| Compound | Symmetry | Functional | Mean electron mass [electron masses] |
|---|---|---|---|
| La₄N₂TeSe₂ | No. 12 | r2SCAN+rVV10 | 0.70 |
| K₃UI₂Br₆ | No. 12 | r2SCAN+U | 31.00 |
| Na5UTe5 | C2/m | r2SCAN+rVV10 | 3.50 |
| Sr₃GeS₄ | No. 25 | r2SCAN+rVV10 | 0.69 |
| SrAcTcN₄ | No. 11 | r²SCAN | 1.40 |
| SrCa4O5 | C2/m | r²SCAN | 0.56 |
| Ac₂NBr₃ | No. 72 | r2SCAN+rVV10 | 0.75 |
| Rb₂LiAgF₆ | No. 225 | r²SCAN | 5.40 |
| Cu₂CrSe₄ | No. 111 | r2SCAN+rVV10 | 2.40 |
| NaCd₂AlF₈ | No. 65 | r²SCAN | 0.56 |
| InVTe₂O₈ | No. 14 | r2SCAN+rVV10 | 3.20 |
| C11H12AgBrN2 | P-1 | r2SCAN+rVV10 | 6.50 |
| C18H14BrNO | P21 | r2SCAN+rVV10 | 2.00 |
| La₂Mo₂O₇ | No. 88 | r2SCAN+U | 1.90 |
| Na₈OI₃Br₃ | No. 166 | r2SCAN+rVV10 | 0.39 |
| Ba₂CoTeO₆ | No. 12 | r2SCAN+U | 0.47 |
| C₆H₁₁N₉O₁₀ | No. 4 | r2SCAN+rVV10 | 24.00 |
| Ba₂MnPaS₅ | No. 36 | r2SCAN+rVV10 | 0.74 |
| Rb₂CuVSe₄ | No. 70 | r2SCAN+rVV10 | 3.20 |
| AgIn₅Te₈ | No. 111 | r2SCAN+rVV10 | 0.13 |
| TlRhF₆ | No. 12 | r2SCAN+rVV10 | 1.10 |
| CsCuCl₃ | No. 12 | r2SCAN+rVV10 | 4.20 |
| YNi₂PaO₆ | No. 14 | r2SCAN+U | 13.00 |
| Sc₂(SeO₃)(SeO₄)(TeO₃) | No. 14 | r²SCAN | 5.30 |